We ran binary-encounter-Bethe (BEB) theory on G0W0 levels//ωB97X-D3(BJ) on gaseous NbO(OH) (name: hydroxooxoniobium) (remark: not checked against measurements) and found that its Maxwellian electron-impact ionization rate coefficient at T_e = 2 eV is 6.7e-16 m³/s, its Maxwellian electron-impact ionization rate coefficient at T_e = 3 eV is 3.7e-15 m³/s, its Maxwellian electron-impact ionization rate coefficient at T_e = 5 eV is 1.8e-14 m³/s and its Maxwellian electron-impact ionization rate coefficient at T_e = 10 eV is 7.5e-14 m³/s. We ran r2SCAN + one-dimensional multiphonon theory with HSE06 coupling on tantalum on the gallium site in zinc blende GaP [F-43m, #216] (total magnetic moment 2 μB for q = 0 and 1 μB for q = -1) (remark: the spin is unsure; such values missed their lab check badly, and real capture can be far faster) and found that its direct NMP electron capture cross section, 300 K, charge state 0 is 1.4e-15 cm². We ran DFT-LDA on Pca2₁ HfO2 with 6.25% Lu on cation sites, compensated by vacancies on 1.56% of O sites ((001) film, -2% biaxial strain, one Hf30Lu2O63 SQS) (remark: not checked against measurements) and found that its a-axis lattice parameter is 5.085 Å, its lattice constant b is 4.888 Å and its c-axis length is 5.094 Å. When gaseous Ti(OMe)3(OSiMe3) (name: trimethoxo(trimethylsiloxo)titanium) is calculated with r2SCAN-D4//ωB97X-D3(BJ) (remark: not checked against measurements), the IP_vert is 8.66 eV, the adiabatic ionization energy is 8.41 eV, the adiabatic electron affinity is 0.16 eV and the VDE (anion) is 0.92 eV.